Computed values

DFT-r2SCAN run on orthorhombic ZrAsP (No. 62) finished: λ at the reflectance dip = 740 nm, reflectance at the dip = 48 %